DFT results

crystal  symmetry  case  method  enthalpy of solution of O substituting for C [eV]  solution energy of O on the C site at saturation [eV]  volume change per O atom substituting for C [Å³]
cubic HfTiC  #216  single oxygen impurity atom  DFT-r2SCAN  -5.47  0.72  -2.5
Sc3BC3  P4/mmm  dilute O solute  r²SCAN+rVV10  -6.65  -0.03  -4.9
monoclinic Sc3TaC3  #11  single oxygen impurity atom  r²SCAN+rVV10  -7.03  -0.02  -3.4
trigonal Sc2MgC  #156  single oxygen impurity atom  DFT-PBEsol  -7.64  -1.08  -9.7
tetragonal Sc3TiC2  #115  single oxygen impurity atom  DFT-r2SCAN  -7.04  -0.19  -6.1
hexagonal RaSiC3  #191  single oxygen impurity atom  DFT-r2SCAN  2.40  7.70  1.8
cubic Sc3Ti13C8  #221  single oxygen impurity atom  DFT-r2SCAN  -6.85  -0.31  -4.7
TaNbC2  P63/mmc  dilute O solute  DFT-r2SCAN  -3.10  0.85  0.4
hexagonal HfWC2  #194  single oxygen impurity atom  DFT-r2SCAN  -1.61  3.18  0.8
hexagonal Sc3MgC2  #194  single oxygen impurity atom  DFT-r2SCAN  -7.06  -0.28  -7.2
monoclinic Sc2Hf4Ta2C7  #12  single oxygen impurity atom  DFT-r2SCAN  -8.97  -2.23  -5.1
orthorhombic BaGeC2  #63  single oxygen impurity atom  DFT-r2SCAN  2.40  6.76  -1.2
monoclinic Sc3Hf11C13  #10  single oxygen impurity atom  DFT-r2SCAN  -7.25  -0.40  -10.6
monoclinic LuScC  #12  single oxygen impurity atom  DFT-r2SCAN  -6.37  0.48  -8.4
hexagonal BaSiC3  #191  single oxygen impurity atom  DFT-r2SCAN  2.11  7.42  3.8
orthorhombic Nb5MoC6  #63  single oxygen impurity atom  DFT-r2SCAN  -2.59  0.95  1.5